Simulation summary

We ran r2SCAN-D4//ωB97X-D3(BJ) on gaseous FeS (name: iron monosulfide) (remark: not checked against measurements; a ground state's spin is unsure) and found that its adiabatic IP is 8.06 eV, its adiabatic electron affinity E_ea is 1.73 eV and its anion vertical detachment energy is 1.84 eV.

When gaseous Htfac (name: trifluoroacetylacetone (enol)) is calculated with ωB97M-V//ωB97X-D3(BJ) (remark: not checked against measurements), the adiabatic ionization energy (AIE) including structural rearrangement of the cation is 9.32 eV, the EA_v is 0.20 eV and the anion vertical detachment energy is 1.19 eV.

When gaseous tBu (name: tert-butyl radical) is calculated with ωB97M-V//ωB97X-D3(BJ), the adiabatic IP is 6.61 eV.

We ran CCSD(T)//ωB97X-D3(BJ) on gaseous AlCl2(NH2) (name: amidodichloroaluminium) (remark: not checked against measurements) and found that its adiabatic IP is 9.94 eV, its adiabatic electron affinity E_ea is 0.61 eV and its anion vertical detachment energy is 1.99 eV.

When gaseous LaH(OH) (name: hydrido(hydroxo)lanthanum) is calculated with ωB97M-V//ωB97X-D3(BJ) (remark: not checked against measurements), the adiabatic IP is 5.17 eV.

When gaseous Si2 (name: disilicon) is calculated with ωB97M-V//ωB97X-D3(BJ), the adiabatic IP is 7.82 eV and the adiabatic electron affinity E_ea is 1.88 eV.

When gaseous BEt2 (name: diethylboron) is calculated with B2GP-PLYP-D3(BJ)//ωB97X-D3(BJ), the adiabatic IP is 5.84 eV.

When gaseous CoO(OH) (name: hydroxooxocobalt) is calculated with PBE0-D3(BJ)//ωB97X-D3(BJ) (remark: not checked against measurements; a ground state's spin is unsure), the adiabatic IP is 10.34 eV.

We ran r2SCAN-D4//ωB97X-D3(BJ) on gaseous GeH2Br2 (name: dibromogermane) (remark: not checked against measurements) and found that its adiabatic IP is 9.93 eV, its adiabatic electron affinity E_ea is 1.40 eV and its anion vertical detachment energy is 2.98 eV.

When gaseous CClBr3 (name: tribromochloromethane) is calculated with PBE0-D3(BJ)//ωB97X-D3(BJ) (remark: not checked against measurements; the ion is at best metastable), the adiabatic ionization energy (AIE) including structural rearrangement of the cation is 9.92 eV.

When gaseous SiCl3(PMe3) (name: trichloro(trimethylphosphine)silicon) is calculated with ωB97M-V//ωB97X-D3(BJ) (remark: not checked against measurements), the adiabatic IP is 4.78 eV.

When gaseous SiClI3 (name: chlorotriiodosilane) is calculated with CCSD(T)//ωB97X-D3(BJ) (remark: not checked against measurements), the adiabatic ionization energy (AIE) including structural rearrangement of the cation is 9.31 eV, the EA_v is 0.52 eV, the adiabatic electron affinity E_ea is 1.61 eV and the anion vertical detachment energy is 2.59 eV.

When gaseous RuF2(OH) (name: difluoro(hydroxo)ruthenium) is calculated with B2GP-PLYP-D3(BJ)//ωB97X-D3(BJ) (remark: not checked against measurements), the adiabatic IP is 9.64 eV and the EA_v is 2.13 eV.

When gaseous ZrClBr2 (name: dibromochlorozirconium) is calculated with PBE0-D3(BJ)//ωB97X-D3(BJ) (remark: not checked against measurements), the adiabatic IP is 7.68 eV and the EA_v is 1.25 eV.

We ran ωB97M-V//ωB97X-D3(BJ) on gaseous Co(EtCp)H (name: (ethylcyclopentadienyl)hydridocobalt) (remark: not checked against measurements) and found that its adiabatic ionization energy (AIE) including structural rearrangement of the cation is 7.21 eV, its EA_v is 0.84 eV, its adiabatic electron affinity E_ea is 1.06 eV and its anion vertical detachment energy is 1.03 eV.

When gaseous GaCl3(PH3) (name: trichloro(phosphine)gallium) is calculated with ωB97M-V//ωB97X-D3(BJ) (remark: not checked against measurements; DFT may falsely share the charge between the ion's pieces), the adiabatic ionization potential (cation consists of loosely bound fragments) is 9.78 eV.

When gaseous Al(iBu)2 (name: diisobutylaluminium) is calculated with CCSD(T)//ωB97X-D3(BJ), the adiabatic IP is 5.66 eV.

When gaseous OsOF (name: fluorooxoosmium) is calculated with B2GP-PLYP-D3(BJ)//ωB97X-D3(BJ) (remark: not checked against measurements; a ground state's spin is unsure), the adiabatic IP is 9.50 eV.

When gaseous InO2 (name: indium dioxide) is calculated with PBE0-D3(BJ)//ωB97X-D3(BJ) (remark: not checked against measurements; a ground state's spin is unsure), the adiabatic IP is 9.46 eV.

We ran ωB97M-V//ωB97X-D3(BJ) on gaseous InCl2(NSi2H6) (name: dichloro(disilylamido)indium) (remark: not checked against measurements; the ion is at best metastable) and found that its adiabatic IP is 9.15 eV.

When gaseous NiClBr (name: bromochloronickel) is calculated with r2SCAN-D4//ωB97X-D3(BJ) (remark: not checked against measurements; a ground state's spin is unsure), the adiabatic IP is 10.47 eV.

We ran PBE0-D3(BJ)//ωB97X-D3(BJ) on gaseous SiHClI2 (name: chlorodiiodosilane) (remark: not checked against measurements) and found that its adiabatic ionization energy (AIE) including structural rearrangement of the cation is 9.23 eV, its adiabatic electron affinity E_ea is 1.40 eV and its anion vertical detachment energy is 2.66 eV.

When gaseous GaMe2Br (name: bromodimethylgallium) is calculated with PBE0-D3(BJ)//ωB97X-D3(BJ) (remark: not checked against measurements), the adiabatic IP is 9.16 eV, the adiabatic electron affinity E_ea is 0.53 eV and the anion vertical detachment energy is 1.55 eV.

We ran r2SCAN-D4//ωB97X-D3(BJ) on gaseous Co(O)H2 (name: dihydridooxocobalt) (remark: not checked against measurements; the double hybrid and the other functionals disagree; a species has a lower, rearranged form; an electronic state is unsure; the neutral has a lower form) and found that its adiabatic ionization energy (AIE) including structural rearrangement of the cation is 5.62 eV.